First-principles data

Y2Cu2Ag in P4/mbm / r²SCAN / average Y Bader charge 1.62 e / average Cu Bader charge -1.13 e / average Ag Bader charge -0.98 e
monoclinic C₁₀H₈Br₂CuI₂N₂ in C2/c / r²SCAN+rVV10 / average N Bader charge -1.32 e / average H Bader charge 0.10 e / average Cu Bader charge 0.92 e / average C Bader charge 0.17 e / average I Bader charge 0.18 e / average Br Bader charge -0.56 e
orthorhombic Gd-Zn compound GdZn₂ in Imma / r²SCAN / average Gd Bader charge 1.40 e / average Zn Bader charge -0.70 e
hexagonal TbHS in P-6m2 / r²SCAN / average Tb Bader charge 1.88 e / average H Bader charge -0.60 e / average S Bader charge -1.28 e
tetragonal Ta-Pd compound Ta₅Pd₂ in I4/mmm / r²SCAN / average Ta Bader charge 0.33 e / average Pd Bader charge -0.82 e
tetragonal Nb-Pd-Zn compound NbPd₄Zn₅ in P4/mmm / r²SCAN / average Nb Bader charge 0.58 e / average Pd Bader charge -0.48 e / average Zn Bader charge 0.26 e
cubic Ta-W-Fe compound Ta₂WFe in Fm-3m / r²SCAN / average Ta Bader charge 0.78 e / average W Bader charge -1.05 e / average Fe Bader charge -0.51 e
orthorhombic yttrium niobium nitride (Y₃NbN₄) in Cmmm / r²SCAN / average Y Bader charge 1.87 e / average Nb Bader charge 2.00 e / average N Bader charge -1.90 e
orthorhombic vanadium iron arsenide (VFeAs₂) in Pmc2₁ / r²SCAN / average V Bader charge 1.14 e / average Fe Bader charge 0.59 e / average As Bader charge -0.86 e
tetragonal copper gold fluoride (CuAuF₄) in I4/mcm / r²SCAN / average Cu Bader charge 1.20 e / average Au Bader charge 1.35 e / average F Bader charge -0.64 e
tetragonal Ta-Mn-Pt compound TaMnPt₁₄ in P4/mmm / r²SCAN / average Ta Bader charge 1.89 e / average Mn Bader charge 1.14 e / average Pt Bader charge -0.22 e
tetragonal barium tin antimonide (BaSnSb) in P4/nmm / r²SCAN+rVV10 / average Ba Bader charge 1.30 e / average Sn Bader charge -0.12 e / average Sb Bader charge -1.18 e
rhombohedral Ca-Al compound Ca₅Al₂ in R-3m / r²SCAN / average Ca Bader charge 1.21 e / average Al Bader charge -3.04 e
orthorhombic silver zinc cobalt fluoride (AgZnCo₂F₈) in Cmmm / r²SCAN+U / average Ag Bader charge 1.25 e / average Zn Bader charge 1.54 e / average Co Bader charge 1.59 e / average F Bader charge -0.75 e
tetragonal bismuth copper aluminum selenide (BiCu₂AlSe₄) in I-42m / r²SCAN+rVV10 / average Bi Bader charge 1.08 e / average Cu Bader charge 0.42 e / average Al Bader charge 2.20 e / average Se Bader charge -1.03 e
tetragonal Ca-Mg-Zn-In compound Ca₂MgZn₄In₃ in P-4m2 / r²SCAN / average Ca Bader charge 1.40 e / average Mg Bader charge 1.41 e / average Zn Bader charge -0.61 e / average In Bader charge -0.59 e
orthorhombic Sc-Au-Al compound ScAuAl in Pnma / r²SCAN / average Sc Bader charge 1.62 e / average Au Bader charge -3.11 e / average Al Bader charge 1.49 e
rhombohedral Sc-Pt-Ag-Au compound Sc₄Pt₂AgAu in R-3m / r²SCAN / average Sc Bader charge 1.65 e / average Pt Bader charge -2.02 e / average Ag Bader charge -0.98 e / average Au Bader charge -1.58 e
Y3Pd12Bi in P4/mmm / r²SCAN / average Y Bader charge 1.74 e / average Pd Bader charge -0.49 e / average Bi Bader charge 0.71 e
monoclinic TlP₃O₉ in Cc / r²SCAN / average Tl Bader charge 1.93 e / average P Bader charge 3.89 e / average O Bader charge -1.51 e
rhombohedral sodium indium neptunium bromide (NaIn₂NpBr₆) in R3 / r²SCAN+U / average Na Bader charge 0.88 e / average In Bader charge 0.75 e / average Np Bader charge 1.99 e / average Br Bader charge -0.73 e
monoclinic HfZrTiPd₄As₄ in Pm / r²SCAN / average Hf Bader charge 1.72 e / average Zr Bader charge 1.67 e / average Ti Bader charge 1.51 e / average Pd Bader charge -0.44 e / average As Bader charge -0.78 e
tetragonal Ce-Sn compound Ce₅Sn₃ in I4/mcm / r²SCAN / average Ce Bader charge 1.05 e / average Sn Bader charge -1.75 e
KInCl3 in P-3 / r²SCAN+rVV10 / average K Bader charge 0.87 e / average In Bader charge 1.21 e / average Cl Bader charge -0.70 e
K2Pd3Tl in R-3m / r²SCAN / average K Bader charge 0.71 e / average Pd Bader charge -0.49 e / average Tl Bader charge 0.04 e
TlSrLaCl6 in P-31c / r²SCAN+rVV10 / average Tl Bader charge 0.79 e / average Sr Bader charge 1.63 e / average La Bader charge 2.12 e / average Cl Bader charge -0.76 e
β-boron oxide / r²SCAN / average B Bader charge 2.45 e / average O Bader charge -1.63 e
rhombohedral thallium scandium zirconium telluride (Tl₃Sc₃ZrTe₈) in R-3m / r²SCAN+rVV10 / average Tl Bader charge 0.51 e / average Sc Bader charge 1.68 e / average Zr Bader charge 1.84 e / average Te Bader charge -1.05 e
triclinic RaSrBiCmO₆ in P-1 / r²SCAN / average Ra Bader charge 1.61 e / average Sr Bader charge 1.64 e / average Bi Bader charge 2.52 e / Bader partial charge averaged over Cm sites 2.10 e / average O Bader charge -1.31 e
monoclinic La-Fe-Ga compound LaFeGa in C2/m / r²SCAN / average La Bader charge 1.24 e / average Fe Bader charge -0.49 e / average Ga Bader charge -0.75 e
RbUBS4 in P21/m / r²SCAN / average Rb Bader charge 0.85 e / average U Bader charge 2.15 e / average B Bader charge 1.56 e / average S Bader charge -1.14 e
orthorhombic Zr-Ti-Al compound ZrTiAl in Cmcm / r²SCAN / average Zr Bader charge 0.67 e / average Ti Bader charge 0.50 e / average Al Bader charge -1.17 e